Crystal; System; Method; Remark; ⁷¹Ga NMR quadrupolar coupling parameter C_Q [MHz]; Electric field gradient asymmetry parameter
low-density non-crystalline InGaZnO4 (mass density 4.75 g/cm³); "Ga atom (bonded to 4 O; 3.88 Å from the defect) at an O vacancy holding one H (charge +1; as H on metal; the missing O was bonded to 2 Ga and 1 Zn; nearest metals Zn at 2.0 Å, Ga at 2.5 Å, Ga at 3.3 Å, In at 3.6 Å and In at 3.7 Å)"; DFT (r2SCAN); "such values missed their lab check; a learned potential made the glass; includes a lasting rearrangement of the glass; the sign means little, as η is near 1"; 21.2; 0.98